First-principles data

Ga₂Al₂P₃N in R3m, No. 160 by GGA-PBEsol => bulk elastic modulus 98 GPa
In₂AlGaSe₄ in Cm, No. 8 by GGA-PBEsol => bulk elastic modulus 24 GPa
CsRbSr₂As₂ in P4mm, No. 99 by GGA-PBEsol => bulk elastic modulus 19 GPa
Mg₄SSe₂Te in P-4m2, No. 115 by GGA-PBEsol => bulk elastic modulus 47 GPa
Ti₂V₂C₃ in I4/mmm, No. 139 by PET-OMat-S (machine-learned potential) => bulk elastic modulus 232 GPa
In₂Al₅P₃Bi₄ in R3m, No. 160 by SevenNet-0 (machine-learned potential) => bulk elastic modulus 44 GPa
RuPt5 in Cmmm by GGA-PBEsol => bulk elastic modulus 297 GPa
NaGaGeSe₄ in I-4, No. 82 by PET-OMAD-S (machine-learned potential) => bulk elastic modulus 20 GPa
LaFeNiSi₂ in I-4m2, No. 119 by GGA-PBEsol => bulk elastic modulus 129 GPa
KRbAuBr₃F in Pm, No. 6 by HSE06 hybrid DFT => bulk elastic modulus 12 GPa
BaSr₂Sc₄O₉ in R-3m, No. 166 by SevenNet-0 (machine-learned potential) => bulk elastic modulus 119 GPa
YAgCu in I4mm, No. 107 by GGA-PBEsol => bulk elastic modulus 90 GPa
NaLiSrBr₄ in Cm, No. 8 by PET-OMAD-S (machine-learned potential) => bulk elastic modulus 11 GPa
Mg3Zn2HgS6 in P3m1 by GGA-PBEsol => bulk elastic modulus 63 GPa
Ta₂FeCoCu₄ in Cmmm, No. 65 by EAM (force field) => bulk elastic modulus 158 GPa
MgLaNi2As2 in P-3m1 by GGA-PBEsol => bulk elastic modulus 113 GPa
Sr₂SbSnBi in P2₁/m, No. 11 by PET-MAD-S 1.6 (machine-learned potential) => bulk elastic modulus 28 GPa
Sr2SCl2 in P-3m1 by PET-OMAD-S+D3(BJ) (machine-learned potential) => bulk elastic modulus 38 GPa
ScNbO₄ in C2/m, No. 12 by GGA-PBEsol => bulk elastic modulus 164 GPa
Pd₇Cu in Fm-3m, No. 225 by PET-OMat-S (machine-learned potential) => bulk elastic modulus 150 GPa
Au₂Te₂Se in C2/m, No. 12 by optB88-vdW => bulk elastic modulus 74 GPa
Ta₂CuAl₅ in P4/mmm, No. 123 by GGA-PBEsol => bulk elastic modulus 141 GPa
Hg2Zn2Se3Te in P-4m2 by PET-OMat-S (machine-learned potential) => bulk elastic modulus 46 GPa
ordered Zr₀.₂₅Ti₀.₇₅S₂ in R-3m, No. 166 by GGA-PBEsol => bulk elastic modulus 50 GPa
ZrMoGe₂Si₂ in C2/m, No. 12 by PET-OMAD-S (machine-learned potential) => bulk elastic modulus 139 GPa
Zn₃Hg₃Se₅Te in P3m1, No. 156 by PET-OMAD-S (machine-learned potential) => bulk elastic modulus 52 GPa
B₅P₂AsBiSb in P1, No. 1 by GGA-PBEsol => bulk elastic modulus 130 GPa
HfAg₂In in F-43m, No. 216 by GGA-PBEsol => bulk elastic modulus 114 GPa
CaBi₂SnO₆ in R3, No. 146 by MACE-MPA-0 (machine-learned potential) => bulk elastic modulus 77 GPa
Mo₃Au₂ in I4/mmm, No. 139 by GGA-PBEsol => bulk elastic modulus 213 GPa
Pb2CaMoO6 in C2/m by HISS => bulk elastic modulus 102 GPa
Zn₃S₂Te in R3m, No. 160 by Stillinger-Weber (force field) => bulk elastic modulus 106 GPa